DFT results

* InGaTe2 [I4/mcm], at 4 GPa, started as I4/mcm: DFT-PBEsol (remark: doubtful: it includes the strain energy of another functional's geometry) enthalpy with the I222 phase taken as zero -42.03 meV/atom